Within r2SCAN, TlCaZrF7 (Cmcm) is found to have a density of 4.76 g cm⁻³, an energy above the lowest-energy combination of other phases of 2 meV per atom and a cohesive energy per atom of 5.32 eV/atom.